Compound	Symmetry	Case	Theory	Remark	Result
rutile TiO2	P42/mnm	Al on Ti's site next to a vacancy of O, charge 0, spin 1/2, about C1 symmetry, nucleus: Ti with 6 O at 1.91 to 2.01 Å, 3.54 Å from the atom with the most spin	DD-PBE0 on HSE06 geometries	hardly checked against measurements for such a metal; the orbital term is left out, and may be large	A_dip(⁴⁷Ti) (A∥ = A_iso + 2A_dip) -0.63 MHz
melt-quenched amorphous InGaZnO4 (quench rate 3 K/ps)	-	O atom (of a hydroxyl; neighbours Ga at 1.98 Å (which has 5 O), Ga at 2.04 Å (5 O), Zn at 2.40 Å (5 O); H at 0.963 Å; 0.96 Å from the defect) at interstitial H (charge -1; as a hydroxyl; nearest metals Ga at 2.6 Å, Ga at 2.6 Å, Zn at 3.1 Å, Zn at 3.1 Å and Zn at 3.2 Å)	DFT (r2SCAN)	not checked against measurements; a learned potential made the glass; metals trap two of the electrons, and in HSE06 such forms are almost never as stable as charge +1; includes a lasting rearrangement of the glass; without the cell's charged background, about 0.2 eV higher per unit of positive charge; with the core hole its sign may differ	ΔE_B(O 1s, initial state) with respect to the pristine-film O average 0.77 eV; initial-state O 1s core-level shift (CLS) from the same atom's binding energy in the pristine structure 1.16 eV
pristine Ir(111)	-	surface Ir atom (bonded to 9 Ir, and to C of the adsorbate; 0.2 Å above the adsorbate-free surface's top heavy atom; one of 2 alike) beside intact adsorbed aniline, adsorption density 0.98 nm⁻²	r²SCAN on r²SCAN+rVV10 geometries	-	Ir Bader charge (ground state) 0.04 e; atoms-in-molecules (AIM) charge on Ir with the core vacancy present and its charge counted -0.12 e
H/Cu(100) with 23.7 H atoms nm⁻² adsorbed on the originally clean surface	-	1.01 nm² surface cell	r²SCAN+rVV10	a rebuilt layer, which a real surface needn't reach; from a provisional projection	bond-averaged H-Cu ICOHP for added H atoms with Cu coordination number 3 -1.33 eV; mean H-Cu bond order (ICOBI) for added H bonded to 3 Cu 0.16